When a Zn atom (bonded to 5 O; to 4 O without the defect; 2.83 Å from the defect) at interstitial H (charge +1; as a hydroxyl; nearest metals Ga at 2.4 Å, Ga at 2.6 Å, In at 2.6 Å, Zn at 2.8 Å and In at 3.3 Å) in amorphous 1:4:1 indium-gallium-zinc oxide is calculated with HSE06 on r2SCAN geometries (remark: such values missed their lab check; a learned potential made the glass; includes a lasting rearrangement of the glass), the quadrupole coupling C_Q of ⁶⁷Zn is -25.7 MHz.

We ran LAK on r2SCAN geometries on a Zn atom (bonded to 4 O and 1 H; to 4 O without the defect; 1.79 Å from the defect) at interstitial H (charge -1; as H on metal; nearest metals Zn at 1.6 Å, Zn at 1.8 Å, Ga at 3.1 Å, Ga at 3.1 Å and Zn at 3.3 Å) in amorphous Ga-Zn oxide (Ga:Zn = 1:1) (remark: such values missed their lab check; a learned potential made the glass; usually not the lowest form at this charge) and found that its quadrupole coupling C_Q of ⁶⁷Zn is 4.9 MHz.

We ran HSE06 on r2SCAN geometries on a Zn atom (with a share of the trapped electrons; neighbours O at 1.93, 2.04 and 2.06 Å; nearest metal Ga at 2.53 Å; 1.64 Å from the defect) at an O vacancy (charge 0; the missing O was bonded to 1 Ga and 3 Zn; nearest metals Ga at 1.6 Å, Zn at 1.6 Å, Zn at 2.1 Å, Zn at 2.4 Å and Ga at 3.4 Å) in amorphous 1:3:6 indium-gallium-zinc oxide (remark: such values missed their lab check; a learned potential made the glass) and found that its quadrupole coupling C_Q of ⁶⁷Zn is 9.9 MHz and its field-gradient asymmetry η is 0.56.

We ran HSE06 on r2SCAN geometries on a Zn atom (bonded to 3 O; to 4 O without the defect; 2.77 Å from the defect) at an O vacancy (charge +2; the missing O was bonded to 1 Ga and 2 Zn; nearest metals Zn at 2.0 Å, Ga at 2.4 Å, Zn at 2.7 Å, Zn at 2.8 Å and Ga at 3.3 Å) in amorphous 2:1:3 indium-gallium-zinc oxide (remark: such values missed their lab check; a learned potential made the glass; includes a lasting rearrangement of the glass) and found that its quadrupole coupling C_Q of ⁶⁷Zn is 47.6 MHz.

We ran HSE06 on r2SCAN geometries on a Zn atom (bonded to 4 O at 1.89 to 2.11 Å) (the highest in coupling of 3 such) in amorphous Ga-Zn oxide (Ga:Zn = 1:5) (defect-free, quenched sample 3) (remark: such values missed their lab check; a learned potential made the glass) and found that its quadrupole coupling C_Q of ⁶⁷Zn is 26.0 MHz.

We ran r²SCAN on a Zn atom (bonded to 5 O; to 4 O without the defect; 3.52 Å from the defect) at an O vacancy holding one H (charge -1; as H on metal; the missing O was bonded to 2 In and 1 Zn; nearest metals In at 1.5 Å, In at 1.8 Å, Zn at 2.1 Å, Ga at 3.3 Å and Zn at 3.5 Å) in low-density a-InGaZnO$_{4}$ (ρ = 5.24 g/cm³) (remark: such values missed their lab check; a learned potential made the glass; it may ionize in a larger cell; metals trap two of the electrons, and in HSE06 such forms are almost never as stable as charge +1) and found that its quadrupole coupling C_Q of ⁶⁷Zn is -23.8 MHz and its field-gradient asymmetry η is 0.88.

We ran HSE06 on r2SCAN geometries on a Zn atom (bonded to 4 O; 3.21 Å from the defect) at an O vacancy holding one H (charge -1; as H on metal; the missing O was bonded to 4 Zn; nearest metals Zn at 1.7 Å, Zn at 1.8 Å, Zn at 1.9 Å, Zn at 2.1 Å and Zn at 3.2 Å) in amorphous indium zinc oxide with an atomic In:Zn ratio of 1:5 (remark: such values missed their lab check; a learned potential made the glass; it may ionize in a larger cell; metals trap two of the electrons, and in HSE06 such forms are almost never as stable as charge +1) and found that its quadrupole coupling C_Q of ⁶⁷Zn is 30.4 MHz.

When a Zn atom (bonded to 4 O at 1.94 to 1.98 Å) in amorphous In-Zn oxide (In:Zn = 1:3) (defect-free, quenched sample 6) is calculated with HSE06 on r2SCAN geometries (remark: such values missed their lab check; a learned potential made the glass), the quadrupole coupling C_Q of ⁶⁷Zn is 17.2 MHz.

When a Zn atom (neighbours O at 1.89, 1.91, 1.98 and 2.38 Å; nearest metal Ga at 2.79 Å; 2.49 Å from the defect) at an O vacancy (charge +2; the missing O was bonded to 4 Zn; nearest metals Zn at 2.2 Å, Zn at 2.5 Å, Zn at 2.6 Å, Ga at 3.3 Å and Ga at 3.6 Å) in amorphous 1:1:2 indium-gallium-zinc oxide is calculated with HSE06 on r2SCAN geometries (remark: such values missed their lab check; a learned potential made the glass), the quadrupole coupling C_Q of ⁶⁷Zn is 42.0 MHz and the field-gradient asymmetry η is 0.42.

When a Zn atom (neighbours O at 1.96, 1.98 and 1.99 Å; H at 1.64 Å; nearest metal Zn at 2.97 Å; 1.64 Å from the defect) at interstitial H (charge -1; as H on metal; nearest metals Zn at 1.6 Å, Zn at 1.7 Å, Ga at 3.0 Å, Ga at 3.1 Å and Zn at 3.6 Å) in amorphous 1:1:4 indium-gallium-zinc oxide is calculated with LAK on r2SCAN geometries (remark: such values missed their lab check; a learned potential made the glass; usually not the lowest form at this charge), the quadrupole coupling C_Q of ⁶⁷Zn is -5.9 MHz and the field-gradient asymmetry η is 0.71.

When a Zn atom (bonded to 4 O; 3.38 Å from the defect) at an O vacancy (charge 0; the missing O was bonded to 3 Ga and 1 Zn; nearest metals Ga at 1.6 Å, Ga at 1.7 Å, Ga at 2.1 Å, Zn at 2.4 Å and Ga at 3.1 Å) in amorphous Ga-Zn oxide (Ga:Zn = 1:2) is calculated with LAK on r2SCAN geometries (remark: such values missed their lab check; a learned potential made the glass; the sign means little, as η is near 1), the quadrupole coupling C_Q of ⁶⁷Zn is 19.4 MHz.

We ran r²SCAN on a Zn atom (bonded to 5 O; to 4 O without the defect; 2.68 Å from the defect) at an O vacancy (charge +2; the missing O was bonded to 2 In and 2 Zn; nearest metals Zn at 2.2 Å, In at 2.5 Å, In at 2.6 Å, Zn at 2.7 Å and Zn at 3.1 Å) in amorphous In-Zn oxide (In:Zn = 1:2) (remark: such values missed their lab check; a learned potential made the glass) and found that its quadrupole coupling C_Q of ⁶⁷Zn is -22.3 MHz and its field-gradient asymmetry η is 0.74.

When a Zn atom (bonded to 4 O at 1.92 to 1.95 Å) in amorphous gallium zinc oxide with an atomic Ga:Zn ratio of 5:1 (defect-free, quenched sample 8) is calculated with r²SCAN (remark: such values missed their lab check; a learned potential made the glass), the quadrupole coupling C_Q of ⁶⁷Zn is 13.3 MHz and the field-gradient asymmetry η is 0.13.

We ran r²SCAN on a Zn atom (bonded to 5 O at 2.02 to 2.37 Å) in amorphous indium zinc oxide with an atomic In:Zn ratio of 2:1 (defect-free, quenched sample 7) (remark: such values missed their lab check; a learned potential made the glass) and found that its quadrupole coupling C_Q of ⁶⁷Zn is 14.1 MHz and its field-gradient asymmetry η is 0.58.

When a Zn atom (with a share of the trapped electrons; neighbours O at 1.97, 1.99 and 2.21 Å; nearest metal Ga at 2.34 Å; 2.04 Å from the defect) at an O vacancy (charge 0; the missing O was bonded to 1 In, 1 Ga and 2 Zn; nearest metals Ga at 1.7 Å, Zn at 2.0 Å, In at 2.4 Å, Zn at 2.5 Å and Ga at 3.2 Å) in amorphous 3:2:1 indium-gallium-zinc oxide is calculated with HSE06 on r2SCAN geometries (remark: such values missed their lab check; a learned potential made the glass), the quadrupole coupling C_Q of ⁶⁷Zn is 28.3 MHz and the field-gradient asymmetry η is 0.58.

We ran HSE06 on r2SCAN geometries on a Zn atom (bonded to 5 O; 2.94 Å from the defect) at an O vacancy (charge 0; the missing O was bonded to 4 Zn; nearest metals Zn at 1.5 Å, Zn at 1.6 Å, Zn at 1.7 Å, Zn at 2.9 Å and Zn at 3.2 Å) in amorphous 5:1:6 indium-gallium-zinc oxide (remark: such values missed their lab check; a learned potential made the glass; the sign means little, as η is near 1) and found that its quadrupole coupling C_Q of ⁶⁷Zn is -25.0 MHz.